First-principles data

[HISS] O vacancy with 2 added F atoms near the amorphous Al2O3/bixbyite In2O3(001) interface, at a depth of 1.9 Å in amorphous Al2O3 from interface 1 (remark: one site in one model; not checked against measurements): binding energy (positive if bound) relative to 2 free F atoms (charge 0 before and after) = 12.22 eV
[HISS] vacant O site with 2 additional F near the a-SiO2/a-InGaZnO4 interface (model #2), at a depth of 1.7 Å in amorphous SiO2 from interface 1 (remark: one site in one model; includes a wider rearrangement of the stack; not checked against measurements): binding energy (positive if bound) relative to 2 free F atoms (Fermi level at the VBM of amorphous InGaZnO4) = 6.30 eV, binding energy (positive if bound) relative to 2 free F atoms (Fermi level at mid-gap of amorphous InGaZnO4) = 9.85 eV
[r²SCAN] O vacancy with 2 added F atoms near the amorphous HfO2/amorphous InGa3Zn2O8 interface, at a depth of 1.4 Å in amorphous InGa3Zn2O8 from interface 1 (remark: one site in one model; includes a wider rearrangement of the stack; a lower structure may be missing; not checked against measurements): binding energy (positive if bound) relative to 2 free F atoms (Fermi level at the VBM of amorphous InGa3Zn2O8) = 4.55 eV, binding energy (positive if bound) relative to 2 free F atoms (Fermi level at mid-gap of amorphous InGa3Zn2O8) = 6.26 eV, binding energy (positive if bound) relative to 2 free F atoms (Fermi level at the CBM of amorphous InGa3Zn2O8) = 7.97 eV
[HSE] O vacancy with 2 added F atoms near the amorphous Al2O3/amorphous InGaZn4O7 interface, at a depth of 0.2 Å in amorphous Al2O3 from interface 1 (remark: one site in one model; a nearby site is lower; a lower state of another sort isn't counted; a lower structure may be missing; not checked against measurements): binding energy (positive if bound) relative to 2 free F atoms (charge +2 before and after) = 5.67 eV, binding energy (positive if bound) relative to 2 free F atoms (Fermi level at the VBM of amorphous InGaZn4O7) = 5.67 eV, binding energy (positive if bound) relative to 2 free F atoms (Fermi level at mid-gap of amorphous InGaZn4O7) = 6.78 eV, binding energy (positive if bound) relative to 2 free F atoms (Fermi level at the CBM of amorphous InGaZn4O7) = 9.26 eV
[r²SCAN] O-deficient site (V_O) with 2 F added, close to the monoclinic HfO2(001)/a-SiO2 interface, within monoclinic HfO2, 0.2 Å away from interface no. 1 (remark: one site in one model; the defect moves or rebonds away from this site; includes a wider rearrangement of the stack; not checked against measurements): binding energy (positive if bound) relative to 2 free F atoms (Fermi level at the VBM of monoclinic HfO2) = 4.76 eV, binding energy (positive if bound) relative to 2 free F atoms (Fermi level at mid-gap of monoclinic HfO2) = 9.35 eV
[HISS] O vacancy with 2 added F atoms near the amorphous HfO2/amorphous In2O3 interface, at a depth of 0.6 Å in amorphous In2O3 from interface 1 (remark: one site in one model; not checked against measurements): binding energy (positive if bound) relative to 2 free F atoms (charge +1 before and after) = 8.21 eV, binding energy (positive if bound) relative to 2 free F atoms (charge 0 before and after) = 9.61 eV, binding energy (positive if bound) relative to 2 free F atoms (Fermi level at the CBM of amorphous In2O3) = 9.61 eV
[HSE] N vacancy with added 2 F near the interface of Si3N4 on Si(001), 0.1 Å from interface 1 on the Si side (remark: one site in one model; not checked against measurements): binding energy (positive if bound) relative to 2 free F atoms (charge +1 before and after) = 11.11 eV, binding energy (positive if bound) relative to 2 free F atoms (charge 0 before and after) = 10.74 eV, binding energy (positive if bound) relative to 2 free F atoms (charge -1 before and after) = 10.26 eV, binding energy (positive if bound) relative to 2 free F atoms (Fermi level at the VBM of Si) = 11.11 eV, binding energy (positive if bound) relative to 2 free F atoms (Fermi level at mid-gap of Si) = 10.91 eV, binding energy (positive if bound) relative to 2 free F atoms (Fermi level at the CBM of Si) = 10.41 eV
[HISS] O vacancy with 2 added F atoms near the amorphous HfO2/amorphous InGaZn4O7 interface, at a depth of 6.7 Å in amorphous InGaZn4O7 from interface 1 (remark: one site in one model; a nearby site is lower; a lower state of another sort isn't counted; not checked against measurements): binding energy (positive if bound) relative to 2 free F atoms (charge 0 before and after) = 9.35 eV
[HSE] an O vacancy with added 2 F near the interface of amorphous Al2O3 on amorphous InGaZnO4, 0.7 Å into the amorphous InGaZnO4 from interface 2 (remark: one site in one model; a lower structure may be missing; not checked against measurements): binding energy (positive if bound) relative to 2 free F atoms (charge +2 before and after) = 7.19 eV, binding energy (positive if bound) relative to 2 free F atoms (Fermi level at the VBM of amorphous InGaZnO4) = 7.19 eV, binding energy (positive if bound) relative to 2 free F atoms (Fermi level at mid-gap of amorphous InGaZnO4) = 7.19 eV, binding energy (positive if bound) relative to 2 free F atoms (Fermi level at the CBM of amorphous InGaZnO4) = 9.72 eV
[HISS] O vacancy with added 2 F near the interface of HfO2 on Si(001), 0.3 Å into the amorphous HfO2 from interface 1, the upper (001) face of Si against HfO2 (remark: one site in one model; the defect moves or rebonds away from this site; a nearby site is lower; not checked against measurements): binding energy (positive if bound) relative to 2 free F atoms (charge 0 before and after) = 9.98 eV, binding energy (positive if bound) relative to 2 free F atoms (Fermi level at the VBM of Si) = 9.98 eV, binding energy (positive if bound) relative to 2 free F atoms (Fermi level at mid-gap of Si) = 9.98 eV, binding energy (positive if bound) relative to 2 free F atoms (Fermi level at the CBM of Si) = 9.98 eV
[HSE] O vacancy with 2 added F atoms near the amorphous Al2O3/amorphous SiO2 interface, at a depth of 1.2 Å in amorphous Al2O3 from interface 1 (remark: one site in one model; a nearby site is lower; a lower state of another sort isn't counted; includes a wider rearrangement of the stack; a lower structure may be missing; not checked against measurements): binding energy (positive if bound) relative to 2 free F atoms (Fermi level at the VBM of amorphous Al2O3) = 5.80 eV, binding energy (positive if bound) relative to 2 free F atoms (Fermi level at mid-gap of amorphous Al2O3) = 11.24 eV
[HISS] O vacancy with 2 added F atoms near the amorphous HfO2/amorphous InGaZnO4 interface, at a depth of 0.0 Å in amorphous HfO2 from interface 1 (remark: one site in one model; includes a wider rearrangement of the stack; not checked against measurements): binding energy (positive if bound) relative to 2 free F atoms (charge +1 before and after) = 8.16 eV, binding energy (positive if bound) relative to 2 free F atoms (charge 0 before and after) = 9.72 eV